Computed values

[r2SCAN+rVV10] Na-doped tetragonal (P42/nmc) Hf0.5Zr0.5O2 with Na on 6.25% of cation sites and compensating vacancies on 4.69% of O sites, zero stress, one Hf15Zr15Na2O61 special quasirandom structure (SQS) (remark: this method missed its lab check; the tetragonal cell is distorted, and is tetragonal only on average; linear only in small fields): mean static dielectric constant at fixed strain = 32.1, lowest principal clamped static permittivity ε^S = 28.0, intermediate principal low-frequency dielectric constant at constant strain, ionic plus electronic = 28.5, largest principal low-frequency dielectric constant, clamped (fixed strain) = 39.9
[r2SCAN+rVV10] lone Ta ad-atom directly on TiC(100), with no layer in between: closest C separation at the energetically most favourable adsorption site = 2.00 angstrom, adatom z coordinate at its ground-state site, with the clean surface's topmost atom at z = 0 = 1.72 angstrom, net atomic charge from Bader analysis at the most stable site = 0.86 e, magnitude of the Hirshfeld atomic spin population N↑ − N↓ of the adatom at the minimum-energy site = 0.00 Bohr magnetons
[HSE06] an O vacancy near the interface of HfO2 on GaN(0001), 3.5 Å into the amorphous HfO2 from interface 2, the N face, (000-1), of GaN against HfO2, at a site bonded to 4 Hf (remark: one site in one model; one charge is only metastable; includes a wider rearrangement of the stack; a nearby site is lower; a lower state of another sort isn't counted; not converged with the cell's size; a lower structure may be missing; this method missed its lab check; includes rebonding): optical (vertical) defect level for charge +1 → +2, referenced to the valence band edge of GaN = 1.89 eV, E_rel (q: +1 → +2, after the vertical transition) = 2.91 eV, mass-weighted atomic displacement on charge capture or emission, ΔQ (+2/+1) = 24.9 amu^½ Å
[TASK on r2SCAN geometries] 4H-SiC (space group P6₃mc) in which Zn replaces 2.78% of the Si atoms (1.3×10²¹ cm⁻³), neutral dopant in a periodic supercell, hexagonal site with 4 C neighbors, undoped r2SCAN lattice parameters, 3m site symmetry, without SOC (remark: not checked against measurements; another form is close in energy, and other methods may prefer it; its carriers are neither clearly free nor bound): conduction-band shift ΔEc relative to the undoped crystal, aligned at the host cores = 0.135 eV, CBM spectral weight = 97 %, Zn contribution to the conduction band minimum = 0.9 %, conduction band edge spin splitting (minority minus majority) = 0.021 eV